Computed values

When KAgH₂F₄ (I422) is calculated with r²SCAN, the volume per atom is 12 Å^3/atom. We ran HSE06 on CmPd2 (Fd-3m) (remark: not the ground state) and found that its calculated VBM–CBM gap is 0.0 eV. When Nb2C (P-3m1) (-3.6% uniaxial strain along [0001], other dimensions held) is calculated with HSE06, the calculated VBM–CBM gap is 0.0 eV. In experiments on unstrained NbC0.5 (alloy, orthorhombic), the band gap is 0 eV (a metal, no gap). When Sr₂ZnTe₂F₂ (P4̄m2) is calculated with r²SCAN, the static εr is 12. When In2GaAsPSb (Cm) (+3.38% shear strain between [100] and [010]) is calculated with SOGGA, the strain energy is 2.160 meV atom⁻¹ and the shear stress component is 0.762 GPa. We ran PBEsol on Sr₆Ca₂N₄Se (R3m) (+0.8% biaxial strain in the (0001) plane) and found that its strain energy is 0.774 meV atom⁻¹ and its avg. in-plane stress (+ = tension) is 0.589 GPa. We ran HSE06 on Ga₃AlAs₃Sb (R3m) and found that its calculated lowest direct bandgap is 0.629 eV and its hole conductivity effective mass (directional harmonic mean) is 0.154 m_e. When CdI2-type VI₂ is calculated with BEEF-vdW, the net magnetization is 1.0 μ_B/atom. We ran AM05 on LiAlSe2 (P-3m1) and found that its average electron effective mass is 0.36 m_e. We ran r²SCAN on Mn₃MoRu₂ (P4/mmm) (remark: doubtful; without LO-TO splitting) and found that its highest phonon wavenumber at q = 0 (without LO–TO splitting) is 265 cm^-1. We ran SCAN on Cu₂AuIn₂ (P3m1) (on the lattice of Ni2AuIn2) and found that its density of states within about 0.2 eV of the Fermi energy is 0.233 states/eV per atom. We ran r2SCAN+SOC on GaAl₂BSb₄ (R3m) and found that its formation energy per atom is 0.0 eV atom⁻¹. We ran HSE06 on InGa3Sb2As2 (Amm2) and found that its calculated VBM–CBM gap is 0.2 eV. We ran PBEsol on B20 NiSi (+2.4% uniaxial strain along [001]) and found that its density of states within about 0.2 eV of the Fermi energy is 0.322 states/eV per atom, its strain energy is 1.957 meV atom⁻¹ and its uniaxial stress σ (positive in tension) is 1.768 GPa. When A15 Mo₃Sn (-1.6% biaxial strain in the (110) plane) is calculated with HSE06 (remark: without LO-TO splitting), the highest phonon wavenumber at q = 0 (without LO–TO splitting) is 266 cm^-1. When YScGe₂ (Pm) is calculated with LDA (remark: doubtful: it includes the strain energy of another functional's geometry), the ΔE_mix vs. Cmcm ScGe and Cmcm YGe is 30.06 meV atom⁻¹. When WNi₈ (I4/mmm) is calculated with PBEsol, the volume per atom is 11 Å^3/atom. We ran r²SCAN on In₃NSb₂ (P3m1) (remark: without LO-TO splitting) and found that its highest phonon wavenumber at q = 0 (without LO–TO splitting) is 500 cm^-1. When LuGeBi (Cmcm) is calculated with SevenNet-l3i5 (machine-learned potential) (remark: without LO-TO splitting), the highest phonon wavenumber at q = 0 (without LO–TO splitting) is 147 cm^-1. We ran HSEsol on Ta2WTi (F-43m) and found that its calculated VBM–CBM gap is 0.0 eV. We ran PBEsol on TlCu₂Bi (Pmmn) and found that its formation energy per atom is 0.1 eV atom⁻¹. When ordered ZnSe₀.₅Te₀.₅ (I4̄2d) is calculated with PBEsol, the lowest zone-center optical phonon frequency (negative if imaginary) is 59.51 cm^-1. When tetragonal SrHfO3 (I4/mcm) (+3% biaxial strain in the (001) plane) is calculated with r²SCAN, the volume per atom is 14 Å^3/atom. When ordered Cs₀.₄Li₀.₆I (C2/m) is calculated with PBEsol, the average distance between Cs and its 7 nearest neighbours is 3.828 Å. We ran PBEsol on AuAgIn₃Sn (Pmm2) (remark: without LO-TO splitting) and found that its highest phonon wavenumber at q = 0 (without LO–TO splitting) is 150 cm^-1. When CsO (Cmce) (+2.25% uniaxial strain along [010]) is calculated with GAM, the lowest zone-center optical phonon frequency (negative if imaginary) is 28.43 cm^-1, the average electronic part of the relative permittivity is 3.219 and the orientationally averaged refractive index in the long-wavelength limit is 1.794. When Hf₂S (P6₃/mmc) (-1.5% biaxial strain in the (0001) plane) is calculated with r²SCAN, the volume per atom is 19 Å^3/atom. We ran PBEsol on CsRbIn₂Br₆ (Cm) and found that its calculated VBM–CBM gap is 2.6 eV. We ran PBEsol on ZrIr₅P (P4/mmm) and found that its density of states within about 0.2 eV of the Fermi energy is 0.495 states/eV per atom, its Voigt–Reuss–Hill shear modulus is 147.0 GPa, its VRH-averaged elastic modulus E is 378.6 GPa, its elastic stiffness constant C11 is 462.6 GPa, its elastic stiffness constant C12 is 218.4 GPa and its elastic stiffness constant C13 is 205.1 GPa. We ran HSE06 on YLi4Ag (F-43m) and found that its speed of sound (longitudinal, polycrystalline) is 3.299 km/s, its polycrystalline transverse sound velocity is 1.283 km/s and its θD^el is 162.5 K. When CuAuSn (I4mm) is calculated with HSE06, the compression modulus is 94 GPa. When Sc₆Co₃IrSn₂ (I4mm) is calculated with SevenNet-0 (machine-learned potential), the formation energy per atom is -0.6 eV atom⁻¹.